First-principles data

* ordered CdSn$_{0.5}$Ge$_{0.5}$O$_{3}$ (No. 146): MS2 calculated bandgap 1.1 eV